Calculated properties

With GGA-PBEsol, we obtain for the (11-20) surface plane of InBP2 [R3m] (7.3 Å film) an avg. NN distance rNN of 2.082 Å, a geometric slab thickness excluding atomic radii of 6.532 Å and a shortest interatomic distance of 1.916 Å.

Calculations on a two-dimensional crystal of GeCr2SiSe6 [R3] (1 layer) with rVV10 yield an avg. NN distance rNN of 2.410 Å, a thickness t measured between outermost atomic centres of 3.291 Å and an a-axis length of 6.362 Å.

Calculations on the (11-20) surface plane of SnGeSTe [R3m] (4.2 Å film) with GGA-PBEsol yield an avg. NN distance rNN of 2.559 Å, a geometric slab thickness excluding atomic radii of 2.034 Å and a shortest interatomic distance of 2.412 Å.

Calculations on the (010) surface plane of BaNCSCl [P21/m] (11.4 Å film) with GGA-PBEsol yield an avg. NN distance rNN of 1.961 Å, a geometric slab thickness excluding atomic radii of 9.808 Å and a shortest interatomic distance of 1.184 Å.

With GGA-PBE, we obtain for the (100) surface plane of PdCoSi2 [P21] (9.3 Å film) an avg. NN distance rNN of 2.376 Å, a geometric slab thickness excluding atomic radii of 7.719 Å and a shortest interatomic distance of 2.303 Å.

With r²SCAN, we obtain for the (001) surface of AgO [P21/c] (10.7 Å film) an avg. NN distance rNN of 2.042 Å, a geometric slab thickness excluding atomic radii of 9.440 Å and a shortest interatomic distance of 2.004 Å.

Calculations on the (11-20) surface plane of ZnMgSSe [P3m1] (8.1 Å film) with GGA-PBE yield an avg. NN distance rNN of 2.383 Å, a geometric slab thickness excluding atomic radii of 6.748 Å and a shortest interatomic distance of 2.288 Å.

Calculations on the (110) surface plane of HfNF [F-43m] (16.3 Å film) with GGA-PBEsol yield an avg. NN distance rNN of 2.155 Å, a geometric slab thickness excluding atomic radii of 15.33 Å and a shortest interatomic distance of 2.027 Å.

Calculations on a (001) film of PdAu2 (about 12 Å thick, with Ag for the outermost Au) with GGA-PBE yield an avg. NN distance rNN of 2.820 Å, a thickness t measured between outermost atomic centres of 9.729 Å and a separation between a replacement atom and the closest atom in the rest of the thin film of 2.812 Å.

Calculations on the (001) surface plane of rutile vanadium(IV) oxide [P42/mnm] (6.8 Å film) with LDA yield an avg. NN distance rNN of 1.817 Å, a geometric slab thickness excluding atomic radii of 5.453 Å and a shortest interatomic distance of 1.753 Å.

Calculations on the (110) surface of cubic BAs [F-43m] (5.1 Å film) with r²SCAN yield an avg. NN distance rNN of 2.043 Å, a geometric slab thickness excluding atomic radii of 3.782 Å and a shortest interatomic distance of 2.034 Å.

With r²SCAN, we obtain for the (110) surface plane of InScYN3 [I4mm] (7.0 Å film) an avg. NN distance rNN of 2.255 Å, a geometric slab thickness excluding atomic radii of 4.846 Å and a shortest interatomic distance of 2.172 Å.

Calculations on the (10-10) surface plane of dipalladium silicide (Pd2Si) [P-62m] (11.2 Å film) with GGA-PBEsol yield an avg. NN distance rNN of 2.411 Å, a geometric slab thickness excluding atomic radii of 9.631 Å and a shortest interatomic distance of 2.353 Å.

With rev-vdW-DF2, we obtain for a (110) film of PbS (about 8 Å thick, with Sn for the outermost Pb) an avg. NN distance rNN of 2.720 Å, a thickness t measured between outermost atomic centres of 6.308 Å and a separation between a replacement atom and the closest atom in the rest of the thin film of 2.695 Å.

Calculations on the (11-20) surface plane of Al6YLa [P-6m2] (12.9 Å film) with GGA-PBEsol yield an avg. NN distance rNN of 2.825 Å, a geometric slab thickness excluding atomic radii of 12.28 Å and a shortest interatomic distance of 2.712 Å.

Calculations on the (001) surface plane of FeRbS2 [C2/c] (9.5 Å film) with GGA-PBEsol yield an avg. NN distance rNN of 2.403 Å, a geometric slab thickness excluding atomic radii of 9.285 Å and a shortest interatomic distance of 2.054 Å.

With GGA-PBEsol, we obtain for the (010) surface plane of gallium orthoniobate (GaNbO4) [Cmmm] (6.7 Å film) an avg. NN distance rNN of 1.923 Å, a geometric slab thickness excluding atomic radii of 6.075 Å and a shortest interatomic distance of 1.888 Å.

Calculations on the (100) surface of Ag2PdSn [Pmn21] (4.7 Å film) with GGA-PBEsol yield an avg. NN distance rNN of 2.764 Å, a geometric slab thickness excluding atomic radii of 2.604 Å and a shortest interatomic distance of 2.725 Å.

With GGA-PBEsol, we obtain for the (11-20) surface plane of titanium(III) phosphide (TiP) [P63/mmc] (8.6 Å film) an avg. NN distance rNN of 2.378 Å, a geometric slab thickness excluding atomic radii of 7.353 Å and a shortest interatomic distance of 2.316 Å.

With r²SCAN+D3(BJ), we obtain for a two-dimensional crystal of PtPdSTe [R3m] (2 layers) an avg. NN distance rNN of 2.467 Å, a thickness t measured between outermost atomic centres of 10.04 Å and an average spacing between adjacent layers of 6.278 Å.

With GGA-PBEsol, we obtain for the (100) surface plane of Ni2GeSi [Pmn21] (5.0 Å film) an avg. NN distance rNN of 2.269 Å, a geometric slab thickness excluding atomic radii of 3.348 Å and a shortest interatomic distance of 2.229 Å.

With GGA-PBEsol, we obtain for the (11-20) surface plane of In5PAs4 [R3m] (4.3 Å film) an avg. NN distance rNN of 2.560 Å, a geometric slab thickness excluding atomic radii of 2.763 Å and a shortest interatomic distance of 2.485 Å.

With GGA-PBEsol, we obtain for a (10-10)-cut slab of trisodium bismuthide (Na3Bi) (about 9 Å thick, with K for the outermost Na) an avg. NN distance rNN of 3.067 Å, a thickness t measured between outermost atomic centres of 9.000 Å and a separation between a replacement atom and the closest atom in the rest of the thin film of 3.147 Å.

Calculations on the (001) surface plane of NiRuGe2 [P21] (9.5 Å film) with GGA-PBEsol yield an avg. NN distance rNN of 2.385 Å, a geometric slab thickness excluding atomic radii of 8.912 Å and a shortest interatomic distance of 2.346 Å.